Simulation summary

B2GP-PLYP-D3(BJ)//ωB97X-D3(BJ) run on gaseous GaMe(NH2)2, name: diamido(methyl)gallium finished: vertical ionization potential = 8.87 eV
ωB97X-D3(BJ) run on gaseous Ir(C5Me5), name: (pentamethylcyclopentadienyl)iridium (remark: a ground state's spin is unsure) finished: vibrational zero-point energy = 6.041 eV